Ta$_{2}$NbTiS$_{8}$ (space group Pmm2, no. 25) | rVV10 | volume 20.1 Å³ per atom
LiK2BiCl6 (space group R3), on the lattice of LiAg2BiCl6 | r2SCAN | mean distance to the nearest neighbour 2.548 Å | mean distance from the K site to its 6 nearest neighbours 3.113 Å